Calculated properties

When AgNpO4 (No. 14) is calculated with r²SCAN, the average Bader volume of Ag is 18.8 Å³, the average Bader volume of Np is 13.8 Å³ and the average Bader volume of O is 14.3 Å³.
When NaCaPaS4 (No. 74) is calculated with r²SCAN+rVV10, the average Na Bader charge is 0.87 e, the average Ca Bader charge is 1.52 e, the average Pa Bader charge is 2.37 e and the average S Bader charge is -1.19 e.
We ran r²SCAN on HfZr2Pd9 (P4/mmm) and found that its stiffness matrix element C11 is 273 GPa, its stiffness matrix element C12 is 150 GPa, its stiffness matrix element C13 is 148 GPa, its stiffness matrix element C33 is 273 GPa, its stiffness matrix element C44 is 98.3 GPa and its stiffness matrix element C66 is 98.8 GPa.
We ran r²SCAN on Zr5Au4In (No. 123) and found that its mean atomic volume is 20.1 Å3/atom.
When C16H19NO4 (P21) is calculated with r²SCAN+rVV10, the convex hull distance ΔE_hull is 224 meV per atom, the atomisation energy per atom is 4.80 eV atom⁻¹ and the volumetric mass density is 1.35 g cm⁻³.
When Ba2Ag4ZnGa3 (P-4m2) is calculated with r²SCAN, the bare Drude plasma energy is 4.15 eV, the minimum Drude plasma frequency over polarization directions is 3.75 eV, the lowest plasmon energy is 10.30 eV, the localised surface plasmon Q factor (−ε1/ε2) for 633 nm light is 0.72, the solar energy absorption of an opaque layer is 32 % and the light transmittance τv of a 10 nm layer is 29 %.
When HfTiMn2 (No. 123) is calculated with r²SCAN, the Ti quadrupolar coupling constant CQ (absolute value) is 7.88 MHz, the highest-frequency Ti NQR line is 1.69 MHz, the principal component of the electric field gradient at the manganese site is 0.06 ×10²¹ V/m², the asymmetry parameter η of the Mn EFG tensor is 0.00, the Mn quadrupolar coupling constant CQ (absolute value) is 0.480 MHz and the highest-frequency Mn NQR line is 0.144 MHz.
When YInTe2 (No. 156) is calculated with r²SCAN+rVV10, the mean atomic volume is 37.2 Å3/atom.
We ran r²SCAN+rVV10 on VTe4I (No. 2) and found that its Te–Te nearest-neighbor distance is 2.75 Å, its nearest-neighbour bond length d(V–Te) is 2.75 Å and its nearest-neighbour bond length d(Te–I) is 3.21 Å.
When Pt5TlSi (No. 123) is calculated with r²SCAN, the interband imaginary permittivity ε″ at 3 eV is 13 and the interband imaginary permittivity ε″ at 5 eV is 7.7.
When Na2Y(CO3)F3 (Pbca) is calculated with r²SCAN, the conduction-band effective mass is 0.75 m₀.
When uranium diarsenide (UAs2) (No. 62) is calculated with r²SCAN, the magnetic moment per atom is 0.68 μ_B/atom.